formula & symmetry & system & functional & average distance from each atom to its closest neighbor [Å] & z_max − z_min of the slab's atomic positions [Å] & shortest interatomic distance [Å] \\
\hline
orthorhombic calcium ferrate(IV) & - & (100) facet, 10.5 Å film & r2SCAN & 1.940 & 9.952 & 1.707 \\
chromium aluminum carbide (Cr₂AlC) & No. 160 & (112̄0) facet, 8.4 Å film & PBEsol & 2.070 & 7.128 & 1.868 \\